Calculated properties

According to DFT (r2SCAN), orthorhombic Li7Cu2Ga (space group Imma) has a net spin moment of 0.00 μB per atom.